Tc3C (P-6m2, no. 187), slab: large by r2SCAN -> E_ads(N) − E_ads(O) (r2SCAN) -0.30 eV